DFT results

- PdCu2Au (space group Fm-3m): r²SCAN reflectivity at 450 nm 54 %, reflectivity at 550 nm 61 %, reflectivity at 633 nm 65 %, reflectivity at 650 nm 65 %